{"formula": "the gas-phase dissociative electron attachment e⁻ + MoOCl(OEt) → MoO(OEt)⁻ + Cl", "xc": "CCSD(T)//ωB97X-D3(BJ)", "remark": "not checked against measurements; some of this molecule's thresholds have a large triples correction", "thermochemical threshold at 0 K [eV]": 3.27}
{"formula": "gas-phase dissociative electron attachment e⁻ + Si(nBu)Cl3 → SiCl3⁻ + nBu", "xc": "r2SCAN-D4//ωB97X-D3(BJ)", "remark": "not checked against measurements", "thermochemical threshold at 0 K [eV]": 0.85}
{"formula": "dipolar dissociation (DD) channel e⁻ + ReO₂F → O⁻ + [ReOF]⁺ + e⁻ (gas phase)", "xc": "B2GP-PLYP-D3(BJ)//ωB97X-D3(BJ)", "remark": "not checked against measurements", "thermochemical threshold at 0 K [eV]": 14.99}
{"formula": "the gas-phase ion-pair formation e⁻ + InMe2(SiH3) → InMe2⁺ + SiH3⁻ + e⁻", "xc": "CCSD(T)//ωB97X-D3(BJ)", "remark": "not checked against measurements", "thermochemical threshold at 0 K [eV]": 7.14}
{"formula": "the gas-phase ion-pair formation e⁻ + Ga(OAc)3 → Ga(OAc)2⁺ + OAc⁻ + e⁻", "xc": "B2GP-PLYP-D3(BJ)//ωB97X-D3(BJ)", "remark": "not checked against measurements", "thermochemical threshold at 0 K [eV]": 7.88}
{"formula": "gas-phase dissociative electron attachment e⁻ + PH2(OiPr) → PH2 + OiPr⁻", "xc": "B2GP-PLYP-D3(BJ)//ωB97X-D3(BJ)", "remark": "not checked against measurements", "thermochemical threshold at 0 K [eV]": 1.61}
{"formula": "gas-phase ion-pair formation e⁻ + Si(OMe)3(OtBu) → Si(OMe)2(OtBu)⁺ + OCH3⁻ + e⁻", "xc": "PBE0-D3(BJ)//ωB97X-D3(BJ)", "remark": "not checked against measurements", "thermochemical threshold at 0 K [eV]": 9.54}
{"formula": "dissociative electron ionisation of an isolated FeI(CO)₄ molecule into Fe(CO)₄⁺, atomic iodine and 2 outgoing electrons", "xc": "r2SCAN-D4//ωB97X-D3(BJ)", "remark": "not checked against measurements; a ground state's spin is unsure", "thermochemical threshold at 0 K [eV]": 9.93}
{"formula": "gas-phase dissociative ionization e⁻ + AlMe2(OMe) → AlMe2⁺ + OCH3 + 2 e⁻", "xc": "PBE0-D3(BJ)//ωB97X-D3(BJ)", "remark": "not checked against measurements", "thermochemical threshold at 0 K [eV]": 10.90}
{"formula": "B⁺ + SiH₃ + 2e⁻ product channel in the electron ionization of gas-phase B(SiH₃)", "xc": "PBE0-D3(BJ)//ωB97X-D3(BJ)", "remark": "not checked against measurements; a structure keeps a stray imaginary mode", "thermochemical threshold at 0 K [eV]": 11.11}
{"formula": "GaBr₂ + F⁻ channel of DEA to gaseous GaFBr₂", "xc": "ωB97M-V//ωB97X-D3(BJ)", "remark": "not checked against measurements", "thermochemical threshold at 0 K [eV]": 1.74}
{"formula": "the gas-phase dissociative electron attachment e⁻ + PF2Br → PFBr + F⁻", "xc": "r2SCAN-D4//ωB97X-D3(BJ)", "remark": "not checked against measurements", "thermochemical threshold at 0 K [eV]": 1.87}
{"formula": "the gas-phase ion-pair formation e⁻ + P(OMe)3 → P(OMe)2⁺ + OCH3⁻ + e⁻", "xc": "CCSD(T)//ωB97X-D3(BJ)", "remark": "not checked against measurements", "thermochemical threshold at 0 K [eV]": 8.91}
{"formula": "the gas-phase ion-pair formation e⁻ + HfCp(NMe2)3 → Hf(NMe2)3⁺ + Cp⁻ + e⁻", "xc": "PBE0-D3(BJ)//ωB97X-D3(BJ)", "remark": "not checked against measurements", "thermochemical threshold at 0 K [eV]": 7.73}
{"formula": "gas-phase dissociative ionization e⁻ + HfH(NMe2)3 → HfH(NMe2)2⁺ + NMe2 + 2 e⁻", "xc": "ωB97M-V//ωB97X-D3(BJ)", "remark": "not checked against measurements", "thermochemical threshold at 0 K [eV]": 10.04}
{"formula": "gas-phase dissociative electron attachment e⁻ + Al(C5Me5)Me → AlMe + C5Me5⁻", "xc": "PBE0-D3(BJ)//ωB97X-D3(BJ)", "remark": "not checked against measurements", "thermochemical threshold at 0 K [eV]": 0.78}
{"formula": "gas-phase reaction e + RuCl₂Br → RuClBr + Cl⁺ + 2e", "xc": "B2GP-PLYP-D3(BJ)//ωB97X-D3(BJ)", "remark": "not checked against measurements", "thermochemical threshold at 0 K [eV]": 15.42}
{"formula": "gas-phase dissociative ionization e⁻ + AlBr3(NCMe) → AlBr2(NCMe) + Br⁺ + 2 e⁻", "case": "NCMe: acetonitrile", "xc": "CCSD(T)//ωB97X-D3(BJ)", "remark": "not checked against measurements", "thermochemical threshold at 0 K [eV]": 16.21}
{"formula": "the gas-phase dissociative ionization e⁻ + PClBr2 → PBr2⁺ + Cl + 2 e⁻", "xc": "B2GP-PLYP-D3(BJ)//ωB97X-D3(BJ)", "remark": "not checked against measurements", "thermochemical threshold at 0 K [eV]": 11.53}
{"formula": "HfClBr + Br⁻ channel of DEA to gaseous HfClBr₂", "xc": "ωB97M-V//ωB97X-D3(BJ)", "remark": "not checked against measurements; spin-contaminated", "thermochemical threshold at 0 K [eV]": 1.04}
{"formula": "gas-phase ion-pair formation e⁻ + TaCl5(SMe2) → TaCl4(SMe2)⁺ + Cl⁻ + e⁻", "xc": "r2SCAN-D4//ωB97X-D3(BJ)", "remark": "not checked against measurements", "thermochemical threshold at 0 K [eV]": 6.65}
{"formula": "the gas-phase ion-pair formation e⁻ + CHFClI → CHFCl⁺ + I⁻ + e⁻", "xc": "PBE0-D3(BJ)//ωB97X-D3(BJ)", "remark": "not checked against measurements", "thermochemical threshold at 0 K [eV]": 7.54}
{"formula": "gas-phase dissociative ionization e⁻ + CH3C≡CH → C2H⁺ + CH3 + 2 e⁻", "case": "parent molecule: propyne", "xc": "PBE0-D3(BJ)//ωB97X-D3(BJ)", "thermochemical threshold at 0 K [eV]": 16.90}
{"formula": "dissociative attachment (e + SeF → Se⁻ + F, gas phase)", "xc": "B2GP-PLYP-D3(BJ)//ωB97X-D3(BJ)", "remark": "not checked against measurements", "thermochemical threshold at 0 K [eV]": 1.41}